According to optB88-vdW//r²SCAN+rVV10, the reaction MoCl5 → MoCl5* (between the inhibitors) at a full inhibitor layer of 1-hexene (bound by BuCHCH2 → C6H11* + ½ H2; 3.4 per nm²) on W (110), bare (1.48 nm² cell) (remark: not checked against measurements; the inhibitors move aside, over an unknown barrier) has a reaction energy to the adsorbed products, relative to the separated reactants of -3.35 eV.

According to PBEsol (partly with r²SCAN force constants) + T-matrix and Boltzmann transport, As on C's site in 4H-SiC (P63mc) (4H polytype, hexagonal (h) C site, charge +1, no free-carrier scattering, 1e20 defects/cm³) (remark: the same calculation in r2SCAN missed its lab check on dopants that give free carriers; the defect's scattering is probably a little low) has an in-plane (⊥ c) lattice thermal conductivity at 300 K of 180 W m-1 K-1 and a κ_ph(300 K) along c of 161 W m-1 K-1.

At the LAK + defect scattering theory level, off-center substitutional Cl at the Zr site in cubic Zr3Al (Pm-3m, #221) (remark: not checked against measurements) shows a Δρ_0/c in the dilute limit of 40.4 μΩ cm per at.%.

According to HISS, O_i in a-In-Ga-Zn-O (In:Ga:Zn = 1:1:2) (at a site where it rests at charge 0 as a peroxide ion, with O bonded to Ga at 1.94 Å, Zn at 1.98 Å, Zn at 2.24 Å, and O bonded to Zn at 2.09 Å, Zn at 2.22 Å) (remark: a learned potential made the glass; not checked against measurements, and a related check on crystals missed; a single hole may be bound too weakly; one site in one model) has a transition level ε(0/−1) measured down from the CBM of 0.94 eV, a transition level ε(−1/−2) measured down from the CBM of 2.13 eV, a transition level ε(0/−1) measured from the VBM of 2.43 eV and a transition level ε(−1/−2) measured from the VBM of 1.24 eV.

At the r²SCAN+rVV10 level, the reaction AsH3(g) + Cl* → AsH2* + HCl(g) (exchange with a surface group; the two bonds swap partners) at a surface Si atom on Cl-covered Si(110) (1.25 nm² cell) (remark: includes the strain of a crowded layer) shows a zero-point vibrational energy (ZPVE) correction to the barrier from the adsorbed state of 0.01 eV, a ΔZPE (separated reactants → transition state) of 0.03 eV, a ZPE correction to the pre-reaction adsorption energy of 0.02 eV and a ZPE(separated products) − ZPE(separated reactants) of 0.00 eV.

At the PBE0-D3(BJ) level, gaseous AlBr3(NHMe2) shows an Al-Br bond length (central atom to ligand) of 2.277 Å, an Al-N bond length (central atom to ligand) of 1.998 Å, a q_IAO of the central Al of 0.79 e and a net Bader charge on the Al center of 2.37 e.

According to r²SCAN+SOC, CaCu5-type YCu5 (P6/mmm) (remark: not checked against measurements) has a squared Drude plasma frequency (ħω_p)² along a of 23.7 eV² and a squared Drude plasma frequency (ħω_p)² along c of 61.3 eV².

At the r²SCAN level, a free-standing (110) nanofilm (thickness 1.05 nm) of cubic ruthenium aluminide (Pm-3m, #221) (5 atomic layers, with 7.9 O atoms/nm² adsorbed in an ordered layer on the top face, 300 K, current along [1-10]) (remark: not checked against measurements; magnetic here, unlike the bulk, perhaps spuriously; functionals differ widely on its moments) shows a ballistic-limit G/W of 9.68 G₀/nm, a specific ballistic conductance G_b/A of 0.711 ×10¹⁵ S/m², a ballistic conductance per area normalized to the bulk value of 0.522, a conductivity relative to bulk at the same constant relaxation time of 0.339, a ratio of majority-spin to total ballistic conductance of 41 % and a ballistic conductance relative to the clean film along the same crystal direction of 0.776.

At the HISS + transition-state theory with r²SCAN prefactors level, H interstitial in an amorphous In-Zn mixed oxide (In:Zn = 1:2 by moles of metal) (156-atom sample no. 4) (remark: a learned potential made the glass; the activation energy is too high, to judge by measurements) shows a log10 D (cm²/s) at 100 °C, q = +1 of -17.5, a log10 D (cm²/s) at 200 °C, q = +1 of -14.0, a log10 D (cm²/s) at 300 °C, q = +1 of -11.7 and a log10 D (cm²/s) at 400 °C, q = +1 of -10.1.

At the PBEsol on HSE06 geometries level, a Ge dangling bond (backed by two Si and one Ge) (charge 0; spin moment 1 μB; 0.5 Å into the Si0.5Ge0.5 from the interface; nearest its centre are Ge at 0.0 Å, Si at 2.4 Å and Si at 2.4 Å) in a stack of SiO2 on strain-relaxed Si0.5Ge0.5(001) (remark: atoms' shifts narrowly missed their lab check; one small model of the interface; the alloy is an ordered stand-in) shows a defect-induced O 1s BE shift in the initial-state approximation (one atom, 4.1 Å from the defect center) of -0.03 eV and a defect-induced Ge 2p BE shift in the initial-state approximation (one atom, 4.2 Å from the defect center) of 0.00 eV.

At the rev-vdW-DF2 level, Mo(NH)Br3 adsorbed on Mo/N-terminated β-Mo2N(001) (remark: the program warned about an electronic state) shows a net Bader charge of the adsorbate of -1.19 e, an adsorption-induced work function change at a coverage of one adsorbate per 1.08 nm² of 0.06 eV and a largest harmonic frequency of the adsorbed species of 3363 cm-1.

At the HSE06-D3(BJ)//r²SCAN+rVV10 level, the reaction CH3* + H* → CH4(g) (recombinative desorption) at two top atoms that surface each other across a trough (Si-CH3 and Ge-H) on otherwise H-covered Si(110) (1.25 nm² cell) (remark: not checked against measurements) shows an E(separated products) − E(initial state) of 1.75 eV, a reaction energy (to the adsorbed products, before desorption) of 1.62 eV and a gaseous product desorption energy of 0.13 eV.

According to GGA-PBEsol, Au_4 cluster on α-cristobalite SiO2(101) with 4.9 single silanols per nm² (lowest form found, unreacted with the surface) (remark: the same calculation in r2SCAN+rVV10 missed its lab check; may include a change of the surface itself) has an E_b/n relative to isolated adatoms (positive = attractive) of 1.68 eV, an energy required to detach a single atom from the cluster onto the bare surface as an isolated adatom of 2.69 eV, an E/atom above the bulk metal of 1.60 eV, an energy released per atom on forming the adsorbed cluster from free gas-phase atoms (positive if exothermic) of 2.13 eV and an E_frag (2 + 2 atoms, fragments adsorbed) of 0.85 eV.

At the r²SCAN+rVV10 level, polar orthorhombic (Pca21) ZrO2 with Y on 3.12% of the cation sites, Sc on 3.12% of the cation sites and compensating vacancies on 1.56% of the O sites (stress-free, one quasi-random Zr30YScO63 cell, uniform polarization reversal through the tetragonal structure) (remark: not checked against measurements) shows a polarization switching barrier of 31.2 meV per formula unit, a relative energy of the reversed state (initial state = 0, dopants not redistributed) of 7.8 meV per formula unit and a P_s along c (ΔP/2) of 49.2 μC/cm2.

According to DD-PBE0, N_O in amorphous Ga-Zn oxide (Ga:Zn = 1:5) (at an O site originally bonded to Zn at 1.89 Å, Zn at 1.94 Å, Zn at 1.96 Å, Zn at 2.19 Å) (remark: a learned potential made the glass; not checked against measurements, and a related check on crystals missed; a single hole may be bound too weakly; one site in one model) has a transition level ε(+1/0) measured down from the CBM of 1.32 eV, a transition level ε(0/−1) measured down from the CBM of 1.35 eV, a transition level ε(+1/0) measured from the VBM of 2.33 eV and a transition level ε(0/−1) measured from the VBM of 2.30 eV.

According to r²SCAN, the asymmetric 40.5° grain boundary (5 -14 3)/(-5 -13 6) (Σ23) in fcc Ir has an areal excess volume of 0.42 Å and a closest Ir-Ir approach of 2.38 Å.

At the transition-state theory on r²SCAN+rVV10 level, the reaction C5HF6O2* + H2 → Hhfac + H* at a full inhibitor layer of hexafluoroacetylacetone (enol) (bound by Hhfac → C5HO2F6* + ½ H2; 2.5 per nm²) on bare Ru(0001) (1.57 nm² cell, gas at 10 Pa) (remark: this method missed its lab check on layers' densities and losses; the adsorbed molecule has a nearly broken bond; the loss may only thin the layer; with estimated vibrations) shows a common logarithm of the net per-site reaction rate in s⁻¹ at 150 °C, competition from other reactions ignored of -12.0, a common logarithm of the net per-site reaction rate in s⁻¹ at 250 °C, competition from other reactions ignored of -7.8, a common logarithm of the net per-site reaction rate in s⁻¹ at 350 °C, competition from other reactions ignored of -4.9 and a common logarithm of the net per-site reaction rate in s⁻¹ at 450 °C, competition from other reactions ignored of -2.9.

According to B3LYP-D4/C-PCM, the intermediate in the aqueous cleavage of the Si-C bond of Si(OH)3-CH2NH2 (a cluster model of a low-k film, as made or after a plasma) by HF2⁻ (3 further explicit waters, etchant at 1 mol/L, associative path; at this point: adduct) has an internuclear distance of the scissile Si–C bond to the leaving group of 1.907 Å, an interatomic distance between Si and F in the new bond of 1.817 Å and a bond angle between the newly attached and departing groups of 90 degrees.

According to HSE, hexagonal wurtzite AlN having Mg on 18.8% of its cation sites and compensating vacancies on 6.25% of its N sites (stress-free, one quasi-random Al39Mg9N45 cell) has a longitudinal bulk acoustic wave velocity along the c axis, open circuit of 9.75 km s⁻¹.

According to r²SCAN with HSE06 band edges, the Zn interstitial in A-type lanthanum(III) oxide (with the pure elements as reservoirs) (remark: a lower state may be missing; not checked against measurements) has a midgap formation energy of 2.33 eV and a most stable charge state with the Fermi level at midgap of 2 e.

At the HSE06-D3//r²SCAN+rVV10 level, HF/r-SnO2(110) (clean) (coverage 0.78 per nm², reacted: split into F (on Sn) and H (on O), 1 F-H bond opened) (remark: not checked against measurements; depends on the slab's thickness) shows a reactive chemisorption energy, gas-phase reference (negative = exothermic) of -2.17 eV.

At the PBE0-D3(BJ) level, gaseous Mo(NtBu)2(NMe2)2 shows a shortest Mo-N bond in the coordination sphere of the central atom of 1.740 Å, an upper end of the range of central Mo to ligand N distances of 1.960 Å, a q_IAO of the central Mo of 1.40 e and a net Bader charge on the Mo center of 2.31 e.

At the optB88-vdW//rev-vdW-DF2 level, SiH4 on Mo(110) with 2.7 preadsorbed N(CH3)2 per nm² (1.12 nm² cell) (remark: the same calculation in rev-vdW-DF2 missed its lab check on clean surfaces; the layer rearranges into a higher form than its reference, and a lower one may exist; an adsorbed state may be short-lived; it may split as it lands) shows an adsorption energy ΔE_ads (exothermic negative) of -2.18 eV and an adsorption energy difference from the bare surface (positive if weaker) of 0.08 eV.

At the r²SCAN level, V_O with added H near the a-Al2O3/a-InGaZnO4 interface (6.4 Å into the amorphous InGaZnO4 from interface 1) (remark: one site in one model; the passivant doesn't stay bonded at the defect; this method missed its lab check) shows an O–H bond length in charge state +3 of 0.987 Å, a harmonic O-H stretch wavenumber, charge state +3 of 3334 cm-1, an anharmonic ν(O-H), q = +3 of 3054 cm-1, a harmonic O–D stretching frequency, charge state +3 of 2428 cm-1 and an O-D local vibrational mode (LVM) frequency with anharmonic correction, charge state +3 of 2280 cm-1.